Calculated properties

With r2SCAN meta-GGA, we obtain for Mn2InGe [P4/mmm] (remark: doubtful: it relaxed to a cell whose proportions differ from the given one's by over 8%) a volume of 17.1 Å³/atom. Calculations on HfAuAg4 [F-43m] (lattice parameters set to HfAuCu4 values) with SG4 yield a density of states within about 0.2 eV of the Fermi level of 0.558 states/eV per atom. Calculations on CoCl2 (cobaltous chloride) [P-3m1] with HSE06 hybrid DFT yield a largest spin moment on one atom of 2.676 μB. Experiment gives CoCl2 (rhombohedral, R-3m) an ordered moment of 3.1 μB (for Co, neutron diffraction). Calculations on UCuGe [P-6m2] with DFT (PBEsol) yield a volume of 18.3 Å³/atom. With r2SCAN meta-GGA, we obtain for BiAs3Se6 [P2_1/m] (under biaxial strain of +0.75% in the (001) plane) a hole mass (harmonic mean over directions) of 0.654 m_e, an energy relative to the unstrained cell of 0.512 meV/atom and a mean in-plane stress, positive in tension of 0.415 GPa. Calculations on YSc4N5 [R-3m] with MACE-MPA-0 (machine-learned potential) yield a lowest optical phonon at the zone centre (negative if imaginary) of 112.8 cm⁻¹. Calculations on Co2AgSi4 [R-3m] with PET-OMat-S (machine-learned potential) yield a shear modulus (Hill average) of 32.44 GPa, a Young's modulus (Hill average) of 89.13 GPa, an elastic constant C11 of 195.6 GPa, an elastic constant C12 of 103.7 GPa, an elastic constant C13 of 54.65 GPa and an elastic constant C33 of 241.6 GPa. With DD-r²SCANH, we obtain for KAlTe2 [Cccm] a calculated smallest direct gap of 3.223 eV. Calculations on La4Zn2In [R-3m] with DFT (PBEsol) yield a density of states within about 0.2 eV of the Fermi level of 1.057 states/eV per atom, a shear modulus (Hill average) of 7.12 GPa, a Young's modulus (Hill average) of 20.20 GPa, an elastic constant C11 of 54.12 GPa, an elastic constant C12 of 51.19 GPa and an elastic constant C13 of 17.28 GPa. With MN12-SX, we obtain for Al2SeSCl2 [Pm] (uniaxial strain ∥ [010]: +1.2%) a calculated band gap of 4.81 eV. With AFQMC, we obtain for CaSO [Imm2] a cohesive energy of 4.410 eV/atom. Calculations on Co12Ag3Pd [P-6m2] (lattice parameters set to Co12Cu3Pd values) with DFT (PBEsol) yield a density of states within about 0.4 eV of the Fermi level of 0.953 states/eV per atom, a spin polarisation near the Fermi level of -41.83 % and a largest spin moment on one atom of 1.523 μB. With DFT (PBEsol), we obtain for Nb5In3 [Cmmm] a lowest optical phonon at the zone centre (negative if imaginary) of 104.6 cm⁻¹. With DFT (PBEsol), we obtain for MnLi2SiTe4 [I-42m] (on the lattice of MgLi2SiTe4) a mean distance to the nearest neighbour of 2.613 Å and a mean distance from the Mn site to its 4 nearest neighbours of 2.734 Å. Calculations on Cu2BiSbS2Cl4 [Amm2] with B3PW91 yield an onset of strong absorption (10 per μm) of 2.639 eV, a reflectance at 589 nm of 23.58 %, a refractive index at 589 nm of 2.881, an extinction coefficient at 589 nm of 0.130, a refractive index at 193 nm of 2.899 and an extinction coefficient at 193 nm of 1.851. With PET-OMAD-S (machine-learned potential), we obtain for Pb2Te3 [C2/c] a volume of 32.9 Å³/atom. With r²SCAN+rVV10, we obtain for α-CO [P213] a calculated band gap of 6.34 eV. Calculations on Ag [Fm-3m] (+1.5% biaxial strain in the (111) plane) with HSE06 hybrid DFT yield a calculated band gap of 0.00 eV. Measurements on unstrained Ag (Fm-3m) find a band gap of 0 eV (a metal, no gap). With optB88-vdW, we obtain for BaHOBr [P6_3mc] (lattice parameters set to SrHOBr values) an elastic constant C33 of 104.7 GPa, an elastic constant C44 of 10.89 GPa, a Poisson's ratio (Hill average) of 0.427, a longitudinal speed of sound in a polycrystal of 3.818 km/s, a transverse speed of sound in a polycrystal of 1.365 km/s and an elastic Debye temperature of 169.7 K. Calculations on C5H8F4N2O [C2/c] (at p = 2 GPa) with r²SCAN+D3(BJ) (remark: without LO-TO splitting) yield a highest zone-center phonon of 3145 cm-1. With DFT (PBEsol), we obtain for NbFe2Al [P4/mmm] a density of states within about 0.2 eV of the Fermi level of 0.511 states/eV per atom, a mean Fermi velocity of 1.837 10⁵ m/s, a shear modulus (Hill average) of 108.7 GPa, a Young's modulus (Hill average) of 278.6 GPa, an elastic constant C11 of 361.6 GPa and an elastic constant C12 of 148.6 GPa. With r2SCAN meta-GGA, we obtain for UIrSi [Pnma] (under biaxial strain of +1% in the (001) plane) a magnetic moment of 0.62 μB/atom. With r2SCAN meta-GGA, we obtain for Mn4SnSe8 [R-3m] (nonmagnetic calculation) a volume of 21.7 Å³/atom. With CHGNet 0.3.0 (machine-learned potential), we obtain for V2WN3 [P3] a volume of 10.0 Å³/atom. With r2SCAN meta-GGA, we obtain for ordered Ta1.5Nb1.5W2Mo2 [Amm2] (ordering with Amm2 symmetry, 67% of pairs unlike) a formation energy of -0.06 eV/atom. With r²SCAN+D3(BJ), we obtain for C10H6F6N2O2 [P-1] (at 2 GPa) a hole mass (harmonic mean over directions) of 3.323 m_e. With r2SCAN meta-GGA, we obtain for InGa6P7 [I-4m2] (+2% biaxial strain in the (110) plane, other dimensions held) an electron effective mass of 0.11 m_e. With OFR2, we obtain for Ba2SnP2 [Immm] (remark: doubtful: it includes the strain energy of another functional's geometry) a formation energy of -0.89 eV/atom. With MACE-MPA-0 (machine-learned potential), we obtain for Hf4Mn2Fe3Co3 [P-1] a volume of 14.0 Å³/atom. With DFT-LDA, we obtain for 3R-calcium digermanide a density of states within about 0.2 eV of the Fermi level of 0.181 states/eV per atom, a mean Fermi velocity of 4.520 10⁵ m/s, a shear modulus (Hill average) of 43.46 GPa, a Young's modulus (Hill average) of 104.7 GPa, an elastic constant C11 of 113.3 GPa and an elastic constant C12 of 31.09 GPa. With PET-OMat-S (machine-learned potential), we obtain for Sc3Co4Si4 [Immm] a volume of 14.1 Å³/atom. Calculations on CaScAgTe3 [Cmcm] with TASK yield an electron effective mass of 0.74 m_e.